MnCoPtAl (space group F$\bar{4}$3m) by WC -> density of states within about 0.2 eV of the Fermi energy 0.220 states/eV per atom, ⟨v$_{F}$⟩ 7.308 10⁵ m/s, spin polarization near the Fermi level 89.25 %, largest atomic spin magnetic moment 3.323 μB
SrCaMgN$_{6}$C$_{6}$O$_{6}$ (space group R3) by r2SCAN -> ε(0) 9.8